Computed values

At the r²SCAN level, Nb3B4 (Immm) shows a formation energy of -0.8 eV/atom.
According to TM, Ti2RhAl5 (No. 12) has a formation energy of -0.4 eV/atom.
According to HSE06, CrNiPd6 (No. 123) (remark: not the ground state; doubtful) has a formation energy of -0.2 eV/atom.
According to rVV10, TaWNb2S8 (No. 156) has a formation energy of -1.1 eV/atom.
According to PBEsol, LuAlCl6 (No. 5) (remark: doubtful: it includes the strain energy of another functional's geometry) has a formation energy of -2.0 eV/atom.
At the LDA level, MnFe3Ga4 (P4/mmm) shows a formation energy of -0.2 eV/atom.
At the mBEEF level, Fe8P2Sb5As (No. 8) (remark: doubtful: it includes the strain energy of another functional's geometry) shows a formation energy of 0.0 eV/atom.
According to PET-OMAD-S (machine-learned potential), SbSe2 (P-3m1) (remark: doubtful: it includes the strain energy of another functional's geometry) has a formation energy of -0.2 eV/atom.
According to HSE06, Hf4NbWN6 (No. 38) has a formation energy of -1.4 eV/atom.
At the rSCAN level, Hf3TiSe8 (No. 166) (remark: doubtful: it includes the strain energy of another functional's geometry) shows a formation energy of -1.5 eV/atom.
According to WC, Pb6Zn4Se2TeS7 (No. 6) (remark: doubtful: it includes the strain energy of another functional's geometry) has a formation energy of -0.5 eV/atom.
At the r²SCAN level, MnVRh10 (No. 44) (remark: not the ground state; doubtful: it includes the strain energy of another functional's geometry) shows a formation energy of -0.2 eV/atom.
At the r²SCAN level, LaAu4In3 (No. 123) shows a formation energy of -0.4 eV/atom.
At the PBEsol level, ScPb2VO6 (No. 123) shows a formation energy of -2.1 eV/atom.
According to SevenNet-l3i5 (machine-learned potential), CuGaOTe (P4/nmm) has a formation energy of -0.6 eV/atom.
At the TPSS level, RbCuCoTe2 (No. 119) (remark: doubtful: it includes the strain energy of another functional's geometry) shows a formation energy of -0.3 eV/atom.
According to r²SCAN, CaK2Se2 (No. 164) has a formation energy of -1.6 eV/atom.
At the WC level, Al6N5As (No. 146) (remark: doubtful: it includes the strain energy of another functional's geometry) shows a formation energy of -1.1 eV/atom.
According to BEEF-vdW, Hf5ZrN2 (No. 5) (remark: doubtful: it includes the strain energy of another functional's geometry) has a formation energy of -0.9 eV/atom.
At the PET-MAD-S 1.6 (machine-learned potential) level, KAgZn2F6 (P4/mmm) shows a formation energy of -2.4 eV/atom.
According to optB88-vdW, InGaAlTe3 (No. 8) (remark: doubtful: it includes the strain energy of another functional's geometry) has a formation energy of -0.4 eV/atom.
According to r²SCAN, TaCr2Co5 (No. 65) has a formation energy of 0.3 eV/atom.
At the PBEsol level, NbCo (No. 166) shows a formation energy of 0.3 eV/atom.
According to PBEsol, LaAgO3 (Ama2) has a formation energy of -1.9 eV/atom.